Simulation summary

r2SCAN meta-GGA predicts that BaCaZn10 (space group Pmmm) has a zz component of the Ba electric-field-gradient tensor in its principal axis system of 5.30 ×10²¹ V/m², an EFG asymmetry parameter η at the Ba site of 0.16, an unsigned quadrupole coupling constant (QCC) of Ba of 30.3 MHz, a highest Ba NQR frequency of 15.2 MHz, a zz component of the Ca electric-field-gradient tensor in its principal axis system of -0.66 ×10²¹ V/m² and an EFG asymmetry parameter η at the Ca site of 0.92. r2SCAN meta-GGA gives Ba2AuSn2 intermetallic (space group C2/m, no. 12) an elastic tensor component C46 of -2.2 GPa. r2SCAN+rVV10 predicts that C4H20B6N2O14 (space group P-1, no. 2) has a ΔE(VB1–VB2) of 0.00 eV. r2SCAN meta-GGA predicts that MgSn(CO3)2 (space group R-3) has a ΔE(VB1–VB2) of 1.10 eV. r2SCAN+rVV10 predicts that strontium bismuth oxide (Sr4Bi2O) (space group I4/mmm, no. 139) has an in-plane (ab) electron effective mass of 0.19 mₑ and an electron mass parallel to the c-axis of 0.90 mₑ. r2SCAN+rVV10 gives bismuth rhodium sulfide (BiRhS2) (space group P3m1, no. 156) an average Bader charge of Bi of 0.47 e, an average Bader charge of Rh of 0.62 e and an average Bader charge of S of -0.54 e. r2SCAN meta-GGA gives NdP3O9·3H2O (space group P-6, no. 174) an average Bader charge of Nd of 2.45 e, an average Bader charge of H of 0.62 e, an average Bader charge of P of 3.88 e and an average Bader charge of O of -1.48 e. r2SCAN+rVV10 shifted to the HSE06 gap gives C34H28Cl4Cu2N2O8 (space group P-1) a refractive index n at 53° from [010] (λ = 589 nm) of 1.61, a refractive index at 28° from [001] at a wavelength of 589 nm of 1.71 and a refractive index n at 20° from [100] (λ = 589 nm) of 1.76. r2SCAN+rVV10 predicts that lead cadmium indium iodide (PbCdIn2I6) (space group R3, no. 146) has a VBM-referenced center of mass of the occupied In 5s partial DOS of -2.47 eV, a 5p orbital population per In atom (occupied states) of 0.9, a 5p orbital population per I atom (occupied states) of 5.4 and a VBM-referenced center of mass of the occupied I 5p partial DOS of -1.85 eV. r2SCAN meta-GGA predicts that La2InGa3 (space group Fmmm) has an elastic tensor component C44 of 47.7 GPa, an elastic tensor component C55 of 56.1 GPa and an elastic tensor component C66 of 48.8 GPa. r2SCAN meta-GGA predicts that magnesium vanadium oxide (Mg3V2O8) (space group R-3m, no. 166) has an electron effective mass for density of states calculations of 19 mₑ, an electron effective density of states (Nc) at 300 K of 2.1e+21 per cm³, a splitting between the lowest and second-lowest conduction bands of 0.00 eV, a valence-band hole effective mass of 3.3 mₑ, a valence-band density-of-states effective mass of 10 mₑ and a NV (300 K) of 8.3e+20 per cm³. r2SCAN meta-GGA predicts that Y4Pd15Bi intermetallic (space group P4/mmm, no. 123) has an average Bader charge of Y of 1.74 e, an average Bader charge of Pd of -0.51 e and an average Bader charge of Bi of 0.70 e.